Simulation summary

| formula | symmetry | system | method | remark | net spin on the atom (in its Voronoi cell) [electrons] |
|---|---|---|---|---|---|
| 4H-SiC | - | Mg at the Si position adjacent to vanadium at the Si position, 4H polytype, charge +1, spin 1, on the hexagonal site of Si and the quasi-cubic site of Si, about Cs symmetry, nucleus: C with 3 Si at 1.84 to 1.86 Å and 1 Mg at 2.13 Å, with the most spin, mean of 2 alike | r2SCAN on HSE06 geometries | - | 0.414 |
| m-HfO2 | - | Al at the Hf position adjacent to In at the Hf position, charge -1, spin 1/2, about C1 symmetry, nucleus: Hf with 7 O at 2.03 to 2.29 Å, 2.13 Å from the atom with the most spin | r2SCAN on HSE06 geometries | this charge is never the stable one | -0.014 |
| diamond cubic Si | Fd-3m, cubic | Zn on a lattice site adjacent to Ni at an interstitial site, charge 0, spin 1, about C3v symmetry, nucleus: Si with 4 Si at 2.36 to 2.37 Å, 2.97 Å from the atom with the most spin, mean of 3 alike | PBEsol on HSE06 geometries | the ground state is unsure | 0.012 |
| ordered Hf0.5Zr0.5O2 | Pc, monoclinic | C at the O position adjacent to La at the Zr position, polar orthorhombic phase, Hf and Zr in alternate (001) planes, charge 0, spin 1/2, on the O site with 1 Hf and 2 Zr at a mean 2.11 Å, about C1 symmetry, nucleus: Hf with 6 O at 1.99 to 2.28 Å and 1 C at 2.16 Å, 2.16 Å from the atom with the most spin | DD-PBE0 on HSE06 geometries | - | -0.003 |